Calculations on Li on Si's site in 3C-SiC [F-43m] (neutral, 3 unpaired electrons) with r2SCAN + T-matrix and Boltzmann transport (remark: this method missed its lab check; leaves out scattering by the defect's spin or reorientation; may not be converged in the phonon mesh; the change in the bonds probably reaches beyond the atoms calculated; rough, as it's largely extrapolated to long waves) yield a lattice thermal conductivity at 300 K for a defect concentration of 1 × 10²¹ cm⁻³ of 91.9 W/(m K).